crystal  system  method  remark  computed change in E_g with doping (host-like valence edge to host-like conduction edge) [eV]
GaAlAs2 (P-4m2) doped with zinc to 6.8×10²⁰ cm⁻³ (6.25% of the gallium sites)  ordered-alloy model without spin-orbit coupling, periodic arrangement of neutral dopant atoms, undoped bulk r2SCAN cell dimensions  HSE06 on r2SCAN geometries  this method missed its lab check  -0.028
Bi-doped GaN (P63mc, 1.39% of N sites substituted, 6.1×10²⁰ cm⁻³)  periodically doped with neutral impurities, r2SCAN cell parameters from before doping, excluding SOC  LAK on r2SCAN geometries  the same calculation in HSE06 missed its lab check; other states lie between the host-like edges  0.099
Si3Ge (P-4m2) with Bi on 1.56% of the Ge sites (1.9×10²⁰ cm⁻³)  ordered alloy, periodic array of neutral dopants, at the undoped r2SCAN lattice, no spin-orbit coupling  r2SCAN  the same calculation in HSE06 missed its lab check  -0.059
P63mc GaN containing 2.7×10²¹ cm⁻³ of Hf_Ga substitutional defects (6.25% of Ga sites)  periodically doped with neutral impurities, r2SCAN cell parameters from before doping, excluding SOC  HSE06 on r2SCAN geometries  this method missed its lab check  -0.154
Y-doped ZnO (P63mc, 1.39% of Zn sites substituted, 5.9×10²⁰ cm⁻³)  periodically doped with neutral impurities, r2SCAN cell parameters from before doping, excluding SOC  r2SCAN  the same calculation in HSE06 missed its lab check  0.023
Mg-doped Ge (Fd-3m, 6.8×10²⁰ cm⁻³, 1.56 at.% substitutional Mg)  periodically doped with neutral impurities, r2SCAN cell parameters from before doping, excluding SOC, CB edge read at the L point  TASK on r2SCAN geometries  the same calculation in HSE06 missed its lab check; the band edge that is followed isn't the host's outermost in this method  -0.135
Si3Ge (P-4m2) doped with thallium to 7.5×10²⁰ cm⁻³ (6.25% of the germanium sites)  ordered-alloy model without spin-orbit coupling, periodic arrangement of neutral dopant atoms, undoped bulk r2SCAN cell dimensions  HSE06 on r2SCAN geometries  this method missed its lab check  -0.201
MgZnO2 (Pmc2₁) containing 6.6×10²⁰ cm⁻³ Sb dopants on Zn sites (Sb occupancy of 3.12% of the Zn sites)  long-range-ordered alloy, q = 0 dopant with periodic images, r2SCAN lattice of the undoped host, site point group m, no SOC  TASK on r2SCAN geometries  the same calculation in HSE06 missed its lab check; another form is close in energy, and other methods may prefer it  0.149